Calculated properties

r2SCAN run on H_i defect in amorphous In-Sn-Zn oxide, cation ratio In:Sn:Zn = 4:1:1, number of atoms: 150, sample index: 4 (remark: a learned potential made the glass; not checked against measurements) finished: E_mean over all O sites − E_min (lowest found), charge state +1 = 0.80 eV, standard deviation of the O-site energies, all sites, +1 charge state = 0.38 eV
r2SCAN run on interstitial H in amorphous In-Hf-Zn oxide (In:Hf:Zn = 3:1:2), 145-atom sample no. 4 (remark: a learned potential made the glass; not checked against measurements) finished: E_mean over all O sites − E_min (lowest found), charge state +1 = 0.84 eV, standard deviation of the O-site energies, all sites, +1 charge state = 0.37 eV